First-principles data

Calculations on Sn2Si4C5Ge [P3m1, No. 156] (+1.5% (0001) biaxial strain) with PBE yield a volume of 14 A^3/atom.